{"formula": "NbKO3", "sg": "P4mm", "case": "-1.5% uniaxial strain parallel to [110]", "xc": "DFT-PBEsol", "mean electron mass [m_e]": 0.39}